Computed values

α-cristobalite SiO₂(101) with 4.9 Q³ silanols/nm², N atom (in C6H16NSi; bonded to 2 C and Si; accepting an H bond from O) of the adsorbed product of the step O-H* + SiMe3(NEt2) → O-SiMe2(NEt2)* + CH4, coverage 0.61 per nm²; r2SCAN+rVV10 (remark: the product may have lower forms); N-C bond length (min) 1.48 angstrom; d_max(N–C) 1.49 angstrom; bond distance R(N–Si) 1.77 angstrom; H···A contact length of the accepted hydrogen bond (D = O) 1.62 angstrom; height h above the top non-H atom of the adsorbate-free slab 1.7 angstrom
bare Ru(0001) slab, N atom (in C6H14NSi; bonded to 2 C and Si) of reacted SiH3(NiPr2) (split into C6H14NSi (on Ru) and 3 × H (on Ru)), coverage 0.99 per nm²; r2SCAN+rVV10 (remark: other products may be lower); N-C bond length (min) 1.47 angstrom; d_max(N–C) 1.48 angstrom; bond distance R(N–Si) 1.69 angstrom; height h above the top non-H atom of the adsorbate-free slab 3.4 angstrom
hydroxylated monoclinic HfO2(-111), with 2.3 terminal OH and 2.3 bridging OH per nm², N atom (in C8H21HfN2O; bonded to 2 C and Hf, and to Hf of the surface) of the adsorbed product of the step O-Hf(NEt2)3* + H2O → O-Hf(NEt2)2(OH)* + HNEt2 (earlier: Hf(NEt2)4 binds at O-H and loses NEt2 as HNEt2), coverage 0.76 per nm²; r2SCAN+rVV10 (remark: the product may have lower forms); N-C bond length (min) 1.49 angstrom; d_max(N–C) 1.50 angstrom; bond distance R(N–Hf) 2.19 angstrom; interatomic distance of the N-Hf bond (adsorbate to substrate) 2.46 angstrom; height h above the top non-H atom of the adsorbate-free slab 0.8 angstrom
β-Si3N4(0001) with 6.0 NH2 and 6.0 NH per nm², N atom (in C5H15N2Si; bonded to 2 C and Si; one of 2 alike) of the adsorbed product of the step N-H* + SiMe2(NMe2)2 → N-SiMe(NMe2)2* + CH4, coverage 0.67 per nm²; r2SCAN+rVV10 (remark: the product may have lower forms); N-C bond length (min) 1.44 angstrom; d_max(N–C) 1.45 angstrom; bond distance R(N–Si) 1.74 angstrom; height h above the top non-H atom of the adsorbate-free slab 2.6 angstrom
bare a-InGaZnO₄, N atom (bonded to 2 C and Ta, and to Zn of the surface) of intact adsorbed Ta(NMe2)5, coverage 0.86 per nm²; r2SCAN+rVV10 (remark: one small patch, and a learned potential made the glass; partly dissociated, with a bond stretched by over 18%; at best metastable, as a reacted form is lower; a bond of the surface opens); N-C bond length (min) 1.47 angstrom; d_max(N–C) 1.48 angstrom; bond distance R(N–Ta) 2.42 angstrom; interatomic distance of the N-Zn bond (adsorbate to substrate) 1.99 angstrom; height h above the top non-H atom of the adsorbate-free slab 0.5 angstrom
bare α-Al2O3(0001), N atom (in C6H16NSi; bonded to 2 C and Si, and to Al of the surface) of reacted SiH3(NiPr2) (split into C6H16NSi (on Al and O) and H (on Al)), coverage 0.73 per nm²; r2SCAN+rVV10 (remark: other products may be lower); N-C bond length (min) 1.52 angstrom; d_max(N–C) 1.53 angstrom; bond distance R(N–Si) 1.84 angstrom; interatomic distance of the N-Al bond (adsorbate to substrate) 1.99 angstrom; height h above the top non-H atom of the adsorbate-free slab 2.4 angstrom
bare Cu(111) slab, N atom (in C2H6N; bonded to 2 C, and to 2 Cu of the surface) of the adsorbed product of the step SiMe3(NMe2) → SiMe3* + NMe2*, coverage 1.14 per nm²; r2SCAN+rVV10 (remark: the product may have lower forms); N-C bond length (min) 1.46 angstrom; d_max(N–C) 1.47 angstrom; closest N–Cu contact distance to the surface 2.01 angstrom; max. N-Cu bond length (adsorbate-substrate) 2.02 angstrom; height h above the top non-H atom of the adsorbate-free slab 1.7 angstrom
Mo(110) with one threefold-site O atom per two top-layer Mo atoms (2×1 periodicity), N atom (in C2H6N; bonded to 2 C, and to 2 Mo of the surface) of reacted ZrCp(NMe2)3 (split into C9H17N2Zr (on Mo and O) and C2H6N (on Mo)), coverage 0.89 per nm²; r2SCAN+rVV10 (remark: other products may be lower); N-C bond length (min) 1.45 angstrom; d_max(N–C) 1.47 angstrom; closest N–Mo contact distance to the surface 2.13 angstrom; max. N-Mo bond length (adsorbate-substrate) 2.21 angstrom; height h above the top non-H atom of the adsorbate-free slab 0.7 angstrom